Simulation summary

[r2SCAN+rVV10] Sr2CaAsCl3 (space group P4/mmm, tetragonal): mean atomic volume = 30.1 Å^3/atom